bare Si0.5Ge0.5(100), with buckled dimers (p(2×2)), O atom (bonded to H and C, and to Si of the surface) of intact adsorbed MeOH, coverage 0.82 per nm² by HSE06 ΔSCF on r2SCAN+rVV10 geometries (remark: one random arrangement of the alloy; less sure, as electrons probably drifted into a level that the hole pulls down) -> core-level O 1s binding energy (from the vacuum level of the adsorbate-free surface, calibrated to one measured line) 539.69 eV
gas-phase reaction Pt(CH3)3Cp → Pt(CH3)2 + cyclo[CH(CH3)CHCHCHCH] by CCSD(T)//PBE0-D3(BJ) (remark: not checked against measurements) -> reaction enthalpy at 298 K 145.3 kJ/mol
slab of Si(111) whose top-layer atoms are each capped with one H, etch step (*Si)GeH2(OH) + HCl(g) → *SiH + GeH2Cl(OH)(g) (HCl breaking the last Ge-Si back bond), 1.15 nm² cell by r2SCAN+rVV10 (remark: not checked against measurements) -> adsorption energy before reaction (negative if bound) -0.43 eV, reaction energy (from the separated reactants to the separated products) -0.35 eV, reaction energy (from the separated reactants to the adsorbed products, before desorption) -0.59 eV, desorption energy of the gaseous product 0.24 eV
gas-phase dissociative ionization e⁻ + MgCl(NEt2) → MgCl + NEt2⁺ (rearranged) + 2 e⁻ by ωB97M-V//ωB97X-D3(BJ) (remark: not checked against measurements) -> thermochemical threshold energy at 0 K 8.15 eV
gaseous Co(NH2NH)(tmeda)Cl, tmeda: tetramethylethylenediamine by r2SCAN-D4//ωB97X-D3(BJ) -> energy of the doublet relative to the quartet 11.9 kJ/mol
a-InZnO (In:Zn = 1:1), In atom (bonded to 5 O at 2.03 to 2.21 Å), defect-free, quenched sample 2 by HSE06 on r2SCAN geometries (remark: such values missed their lab check, which had only other elements; a learned potential made the glass; the sign means little, as η is near 1) -> quadrupole coupling C_Q of ¹¹⁵In 209 MHz
[MoOF5(OH)]³⁻(aq), pentagonal bipyramidal, doublet by ωB97M-V/SMD//B3LYP-D4 with no outer waters -> intrinsic atomic orbital charge on Mo 1.93 e, mean intrinsic atomic orbital charge per F ligand -0.70 e, intrinsic atomic orbital charge on the oxo ligand -0.91 e, intrinsic atomic orbital charge on the hydroxide ligand -0.54 e, intrinsic atomic orbital charge on the most positive H 0.370 e, spin population on Mo 0.81
amorphous InGaZnO4 cooled from the melt at 270 K/ps, O atom (neighbours Ga at 1.90 Å (which has 4 O), Ga at 1.91 Å (4 O), Zn at 2.11 Å (5 O), In at 2.27 Å (5 O)), defect-free, quenched sample 7 by r2SCAN ΔSCF (remark: not checked against measurements; a learned potential made the glass) -> core-level O 1s binding-energy shift (relative to its element's mean in the defect-free film) 0.45 eV
amorphous In-Ga-Zn oxide (In:Ga:Zn = 10:1:1), O atom (bonded to 4 In; 2.93 Å from the defect) at an O vacancy holding one H (charge +1; as H on metal; the missing O was bonded to 3 In; nearest metals In at 1.9 Å, In at 2.2 Å, In at 2.8 Å, In at 3.3 Å and In at 3.6 Å) by r2SCAN (remark: not checked against measurements; a learned potential made the glass; without the cell's charged background, about 0.2 eV higher per unit of positive charge; with the core hole its sign may differ) -> initial-state O 1s binding-energy shift (relative to its element's mean in the defect-free film) 0.53 eV, initial-state O 1s binding-energy shift (relative to the same atom without the defect) 0.30 eV
H2O2 adsorbed on α-quartz SiO2(0001) with 9.7 geminal silanols per nm², coverage 0.70 per nm², intact by r2SCAN+rVV10 -> shortest hydrogen bond (O-H···O, from the surface's H to the acceptor) 1.67 Å, largest change in O-H bond length on adsorption 0.025 Å, largest change in O-O bond length on adsorption 0.002 Å
O/Ru(0001), the most weakly bound atom of an adsorbed layer of 5.2 O atoms/nm² (3 per cell), with the others left on the surface, most stable site by rev-vdW-DF2 -> height of O above the clean surface's top atoms 1.29 Å, distance from O to the nearest Ru 2.01 Å, distance from O to the nearest other O of the layer 4.69 Å, Bader charge of O -0.81 e
rutile TiO2 with 1 Al for Ti and 1 interstitial H in 8 formula units, lowest arrangement found, stress-free, space group P1, the ideal rutile cell's axes a ≤ b by PBEsol (remark: not checked against measurements) -> lattice constant a 4.526 Å, lattice constant b 4.648 Å, lattice constant c 2.935 Å, volume per formula unit 30.87 Å³, largest deviation of a cell angle from 90° 0.8 degrees
splitting of surface-bound SiCl3OC(CH3)(CHC(CH3)(O)) into surface-bound acac and SiCl3 fragments on the CoSi2(111) slab terminated by silicon, acac: acetylacetonate by RPBE//rev-vdW-DF2 (remark: a lower, chelated state may have been missed; DFT didn't follow the whole path; the reactant is unbound in this method, so this means little) -> activation barrier from the adsorbed reactant 1.61 eV
monoclinic HfO2, F-Mg pair (F_O–Mg_Hf), charge -1, on the O site with 3 Hf at 2.04 to 2.14 Å, atom: Hf with 6 O at 2.03 to 2.22 Å and 1 F at 2.13 Å, 2.1 Å from the defect by PBEsol ΔSCF on r2SCAN geometries (remark: such values missed their lab check, which had only other elements; the frozen core may make Hf's shifts 10 to 20% too large) -> core-level Hf 4f binding-energy shift (relative to the perfect crystal) 0.13 eV
reactant complex of the gas-phase ligand exchange AlCl3 + Al(N(CH3)2)3 → Al(N(CH3)2)Cl2 + Al(N(CH3)2)2Cl, singlet by ωB97X-D3(BJ) -> entropy at 298 K and 1 bar relative to the separated reactants -160.1 J/(mol K), Al-C distance (additional bond between the two reactants) 2.54 Å, Al-C Mayer bond order (additional bond between the two reactants) 0.24, Al-H distance (additional bond between the two reactants) 1.94 Å, Al-H Mayer bond order (additional bond between the two reactants) 0.21, total Hirshfeld charge on the first reactant's atoms -0.02 e
amorphous In-Ga-Zn-O (In:Ga:Zn = 1:1:4), Zn atom (neighbours O at 1.90, 1.91 and 1.98 Å; nearest metal Zn at 2.86 Å; 2.0 Å from the defect) at an O vacancy (charge +1; the missing O was bonded to 4 Zn; nearest metals Zn at 1.8 Å, Zn at 1.9 Å, Zn at 2.0 Å, Zn at 2.3 Å and Ga at 3.5 Å) by HSE06 on r2SCAN geometries (remark: a learned potential made the glass; this form is never the stable one in HSE06) -> net s spin on the atom (in its PAW sphere) 0.008 electrons, net p spin on the atom (in its PAW sphere) 0.025 electrons, net d spin on the atom (in its PAW sphere) 0.011 electrons
amorphous In-Ga-Zn-O (In:Ga:Zn = 5:1:3), O atom (bonded to 3 In; 2.69 Å from the defect) at an O vacancy (charge +2; the missing O was bonded to 4 In; nearest metals In at 2.1 Å, In at 2.4 Å, In at 2.5 Å, In at 2.6 Å and Zn at 3.7 Å) by LAK on r2SCAN geometries (remark: such values missed their lab check; a learned potential made the glass) -> quadrupole coupling C_Q of ¹⁷O 4.56 MHz
gaseous Li(allyl), name: (allyl)lithium by ωB97M-V without VV10//ωB97X-D3(BJ) (remark: not checked against measurements) -> mean static electronic polarizability 8.66 Å³
acid–base equilibrium C2H7O7P2⁻ ⇌ H⁺ + C2H6O7P2²⁻ in aqueous medium, ligand, in any protonation state: 1-hydroxyethane-1,1-diphosphonate by ωB97M-V/C-PCM//B3LYP-D4 with no outer waters and a literature proton hydration energy (remark: the same calculation in ωB97M-V/SMD missed its lab check) -> pKa at 25 °C 9.7
amorphous In-Ga-Zn-O (In:Ga:Zn = 3:1:1), O atom (bonded to 3 In and 1 Zn; 3.23 Å from the defect) at an O vacancy (charge +2; the missing O was bonded to 3 In; nearest metals In at 2.1 Å, In at 2.2 Å, In at 2.3 Å, In at 3.2 Å and In at 3.3 Å) by r2SCAN (remark: such values missed their lab check; a learned potential made the glass) -> quadrupole coupling C_Q of ¹⁷O -1.63 MHz, field-gradient asymmetry η 0.64
MoOI2 on Si-terminated Mo3Si(110) by RPBE//rev-vdW-DF2 (remark: the same calculation in rev-vdW-DF2 missed its lab check) -> adsorption energy (negative if bound) -2.82 eV, formation energy (against Mo(s), HI(g), H2O(g) and H2(g)) -2.39 eV
Be/Hf co-doped zinc-blende AlN (4.17% Be and 4.17% Hf, as fractions of cation sites), stress-free, one quasi-random Al44Be2Hf2N48 cell by r2SCAN+rVV10 -> mean Bader charge of Al 2.49 e, mean Bader charge of Hf 2.30 e, mean Bader charge of Be 1.73 e, mean Bader charge of N -2.45 e
the gas-phase reaction In(NEt2)3 + H2O → In(NEt2)2(OH) + HNEt2 by ωB97M(2)//PBE0-D3(BJ) (remark: not checked against measurements) -> reaction enthalpy at 298 K -25.8 kJ/mol
initially bare Cu(110), after adsorbing 2.8 F per nm², removal of one surface atom as Cu(g), 0.72 nm² cell by RPBE//r2SCAN+rVV10 (remark: not checked against measurements; an upper bound) -> removal energy (at the easiest site found, with any ligands taken from the surface) 3.43 eV
amorphous In-Ga-Zn oxide (In:Ga:Zn = 1:1:2), O atom (bonded to 2 Ga and 1 Zn; to 2 Ga and 2 Zn without the defect; 3.68 Å from the defect) at an O vacancy holding one H (charge +1; as H on metal; the missing O was bonded to 1 In and 2 Zn; nearest metals Zn at 1.8 Å, In at 2.0 Å, Zn at 2.8 Å, Zn at 2.9 Å and Zn at 3.0 Å) by HSE06 on r2SCAN geometries (remark: such values missed their lab check; a learned potential made the glass) -> quadrupole coupling C_Q of ¹⁷O 6.44 MHz
cleavage of chlorine from surface-bound TaCl4, with TaCl3 and Cl both staying adsorbed, on Al3Ta(110) terminated by aluminum by rev-vdW-DF2 (remark: this method missed its lab check; the program warned about an electronic state) -> activation barrier from the adsorbed reactant 0.53 eV
clean W(110) surface, trichloro(cyclopentadienyl)hafnium adsorbed on a full inhibitor layer of aniline (bound by aniline → C6H6N* + ½ H2; 2.0 per nm²), less one molecule per cell,, 1.48 nm² cell by rev-vdW-DF2//r2SCAN+rVV10 (remark: not checked against measurements) -> molecular adsorption energy (negative if bound) -2.33 eV
the Σ41 (540)[001] symmetric tilt grain boundary in rock-salt TiN by PBEsol (remark: not checked against measurements; a lower structure may exist) -> work of separation 2.95 J/m²
La2O3 [P-3m1, #164], A-type structure by PBEsol -> lattice constant a 3.904 Å, lattice constant c 6.038 Å; vs experiment: a = 3.937, c = 6.13 Å (hexagonal)
Pca2₁ ZrO2 with 6.25% Y on cation sites, compensated by vacancies on 1.56% of O sites, (111) film at +1% biaxial strain, one quasi-random Zr30Y2O63 cell, lowest unconstrained path found for polarization reversal in 32 formula units by PBEsol (remark: not checked against measurements) -> switching barrier 20.9 meV per formula unit
amorphous In-Ga-Zn-O (In:Ga:Zn = 5:1:6), Ga atom (neighbours O at 1.81, 1.82 and 1.84 Å; H at 1.67 Å; nearest metal In at 3.12 Å; 1.66 Å from the defect) at an O vacancy holding two H (charge +2; as one H on metal and a hydroxyl; the missing O was bonded to 2 In and 1 Ga; nearest metals Ga at 1.7 Å, In at 2.1 Å, Zn at 3.2 Å, In at 3.3 Å and Zn at 3.4 Å) by r2SCAN ΔSCF (remark: not checked against measurements; a learned potential made the glass; without the cell's charged background, about 0.2 eV higher per unit of positive charge) -> core-level Ga 2p binding-energy shift (relative to its element's mean in the defect-free film) 0.37 eV
amorphous In-Ga-Zn-O (In:Ga:Zn = 3:2:1), O atom (neighbours Ga at 1.83 Å (which has 4 O), Zn at 2.06 Å (4 O), In at 2.14 Å (5 O), Zn at 2.16 Å (5 O); 2.58 Å from the defect) at an O vacancy (charge +2; the missing O was bonded to 2 In and 1 Ga; nearest metals In at 2.2 Å, Ga at 2.3 Å, In at 2.6 Å, In at 3.0 Å and Ga at 3.4 Å) by r2SCAN ΔSCF (remark: not checked against measurements; a learned potential made the glass; without the cell's charged background, about 0.2 eV higher per unit of positive charge) -> core-level O 1s binding-energy shift (relative to its element's mean in the defect-free film) 0.60 eV